C16H13BrO4 (P-1)
functional: r²SCAN+rVV10
C–H nearest-neighbor distance: 1.08 Å
C–O nearest-neighbor distance: 1.22 Å
dNN(C–C): 1.38 Å
C–Br nearest-neighbor distance: 1.90 Å

TiTaZn4 (F-43m)
functional: r²SCAN
net magnetic moment μ: 0.0 μ_B/atom

Sr3In3Sn8 (Immm)
functional: r²SCAN
R at λ = 450 nm: 67 %
R at λ = 550 nm: 67 %
R at λ = 633 nm: 67 %
R at λ = 650 nm: 68 %

La2NiGaSi2 (Imm2)
functional: r²SCAN
absorptive part ε2 of the interband dielectric function averaged from 800 to 2500 nm: 25

BaIn2Bi2 (P63/mmc)
functional: r²SCAN+rVV10
E_f: -0.5 eV atom⁻¹

NaHoCdCl6 (P-31c)
functional: r²SCAN+rVV10
energy offset between the first and second valence bands: 0.00 eV

UZr2Se6 (P-31m)
functional: HSE06
theoretical lowest direct bandgap: 1.80 eV

Cu6Zn (R-3)
functional: r²SCAN
average Bader volume of Cu: 11.7 Å3
average Bader volume of Zn: 11.8 Å3

YRhPt (Imma)
functional: r²SCAN
density of states at the Fermi level with spin-orbit coupling: 0.75 per eV per atom
cohesive energy Ec including the spin-orbit interaction: 5.81 eV atom⁻¹

KSbOSe (Cc)
functional: HSE06
theoretical lowest direct bandgap: 2.61 eV
theoretical band gap with SOC: 2.34 eV
theoretical min. direct gap (incl. SOC): 2.56 eV

Cu5Au2Zn5 (C2/m)
functional: r²SCAN
hyperbolic bandwidth: 0.00 eV
absorptive part ε2 of the interband dielectric function averaged from 800 to 2500 nm: 22

Ca(NH3)2Cl2 (Imma)
functional: r²SCAN+rVV10 shifted to the HSE06 gap
refractive index extrapolated to infinite wavelength: 1.58
ion-clamped dielectric constant: 2.51
index of refraction at 589 nm: 1.60
Δn (long-wavelength limit): 0.044
Δn(589 nm): 0.046
constringence: 52

Sr2CdZnO2S2 (P3m1)
functional: r²SCAN
energy offset between the first and second valence bands: 0.00 eV

gamma-elemental boron
functional: r²SCAN
number of electrons in occupied 2p states per B atom: 2.3
occupied B 2p band center relative to the valence band maximum: -5.43 eV

bismuth sesquioxide (Bi2O3) (P1)
functional: r²SCAN
average Bader volume of Bi: 20.9 Å3
average Bader volume of O: 15.0 Å3

BaRh (Pnma)
functional: r²SCAN
L*: 77
a* value: 0.00
CIELAB b*: 3
C*: 3

(H5O2)2(SO4) (P-421c)
functional: r²SCAN+rVV10
energy offset between the first and second valence bands: 0.00 eV

La2Pd5Cu5 (Pmmm)
functional: r²SCAN
number of electrons in occupied 5d states per La atom: 2.0
barycentre of the filled part of the La 5d band referenced to the Fermi energy: -3.05 eV
number of electrons in occupied 4f states per La atom: 0.2
barycentre of the filled part of the La 4f band referenced to the Fermi energy: -2.35 eV
number of electrons in occupied 4d states per Pd atom: 9.4
barycentre of the filled part of the Pd 4d band referenced to the Fermi energy: -3.07 eV

Ti2Ni5Ir (Pbam)
functional: r²SCAN
Ti–Ni nearest-neighbor distance: 2.52 Å
dNN(Ni–Ni): 2.53 Å
Ti–Ir nearest-neighbor distance: 2.57 Å

HgCrPuO6 (P21/c)
functional: HSE06
theoretical lowest direct bandgap: 2.59 eV

Ti3Te4Se2 (P3m1)
functional: r²SCAN+rVV10
N_3d(EF) of Ti in states/(eV·Ti atom): 0.78
N_5s(EF) of Te in states/(eV·Te atom): 0.005
N_5p(EF) of Te in states/(eV·Te atom): 0.10
N_4p(EF) of Se in states/(eV·Se atom): 0.10

Y6NiRh (Pmc21)
functional: r²SCAN
average Bader volume of Y: 24.0 Å3
average Bader volume of Ni: 33.9 Å3
average Bader volume of Rh: 38.0 Å3

BaAgZn (P63/mmc)
functional: r²SCAN
number of electrons in occupied 5p states per Ba atom: 6.0
barycentre of the filled part of the Ba 5p band referenced to the Fermi energy: -14.09 eV
number of electrons in occupied 4d states per Ag atom: 9.9
barycentre of the filled part of the Ag 4d band referenced to the Fermi energy: -5.05 eV
number of electrons in occupied 3d states per Zn atom: 10
barycentre of the filled part of the Zn 3d band referenced to the Fermi energy: -7.52 eV

YCoPdGe2 (I-4m2)
functional: r²SCAN
DOS at EF: 0.37 per eV per atom